| Formula | Symmetry | System | Method | Volume [Å³/atom] |
|---|---|---|---|---|
| In2AsSb | P3m1 | +3% biaxial strain in the (0001) plane | DFT-PBE | 34.5 |